Calculated properties

HSE06 on r²SCAN+rVV10 geometries predicts that rock salt AlN with In on 16.7% of the cation sites and Gd on 16.7% of the cation sites (stress-free, one quasi-random Al32In8Gd8N48 cell) (remark: this method missed its lab check; 4f levels left out) has a computed band-gap energy (counting any defect levels) of 3.3 eV.
r²SCAN gives rock salt AlN with Be on 16.7% of the cation sites and Ti on 16.7% of the cation sites (stress-free, one quasi-random Al32Be8Ti8N48 cell) (remark: the same calculation in HSE06 missed its lab check) a computed band-gap energy (counting any defect levels) of 1.4 eV.
HSE06 on r²SCAN+rVV10 geometries predicts that non-polar orthorhombic (Pbcn) Hf0.75Zr0.25O2 with Gd on 6.25% of the cation sites and compensating vacancies on 1.56% of the O sites (stress-free, one quasi-random Hf23Zr7Gd2O63 cell) (remark: not checked against measurements; 4f levels left out) has a computed band-gap energy (counting any defect levels) of 5.1 eV.
HSE06 on r²SCAN+rVV10 geometries predicts that ZnO:Sc with compensating cation vacancies, layered hexagonal with the layers fixed flat, cation-site fractions 8.33% Sc and 4.17% vacant (zero external stress, random alloy modelled by one Zn$_{42}$Sc$_4$O$_{48}$ SQS) (remark: this method missed its lab check) has a computed band-gap energy (counting any defect levels) of 3.0 eV.